{"formula": "CoPdTeO6", "sg": "P-31c", "case": "at 600 K", "xc": "r²SCAN+U", "phononic part of the thermal conductivity for heat flow along the crystallographic a axis [W/m·K]": 7.6, "b-direction phonon thermal conductivity k_ph [W/m·K]": 7.6, "κ_ph ∥ c [W/m·K]": 4.0}